Formula, Symmetry, Case, Method, Remark, Highest-frequency Γ mode without LO–TO splitting [cm^-1]
CuNb2Sb3, P-4m2, -, vdW-DF2, without LO-TO splitting, 190
TiNbGa6, P4/mmm, -, DFT (PBEsol), without LO-TO splitting, 282
LaSc2NC2, P-3m1, cell parameters taken from LaSc2NO2, HISS, without LO-TO splitting, 632
V3N, P6322, cell parameters taken from W3N, HSE06 hybrid DFT, without LO-TO splitting, 576
RaCd2Sb2, P-3m1, -, DFT (PBEsol), without LO-TO splitting, 136
SrCdAsI, R-3m, +2% (0001) biaxial strain, rVV10, without LO-TO splitting, 162
NaAlAsH, P63mc, at 6 GPa, r2SCAN meta-GGA, without LO-TO splitting, 1779
α-titanium, -, uniaxial strain ε = +0.5% along [11-20], DFT-LDA, without LO-TO splitting, 210
Tl4SbPBi2, I-4, -, MACE-MPA-0 (machine-learned potential), without LO-TO splitting, 229
W2TiMoSe8, Pmm2, "+0.75% shear, axes [010] and [100]", GFN1-xTB (tight binding), doubtful: it relaxed to a cell whose proportions differ from the given one's by over 8%; without LO-TO splitting, 301
SnHf4O9, C2, -, r2SCAN meta-GGA, without LO-TO splitting, 855
EuIr2Ge2, I4/mmm, -, DFT (PBEsol), without LO-TO splitting, 274
rutile tantalum(IV) oxide, -, -, vdW-DF-cx, doubtful; without LO-TO splitting, 679
manganese aluminum (MnAl), Pm-3m, "(110)-plane biaxial strain: +1.6%, cell clamped out of plane", DFT-LDA, without LO-TO splitting, 344
Ir2SnPb3, Pn-3m, +1.5% shear strain between [001] and [110], PET-OMAD-S+D3(BJ) (machine-learned potential), without LO-TO splitting, 152
PbLaS2F, P4/nmm, -, DFT (PBEsol), without LO-TO splitting, 340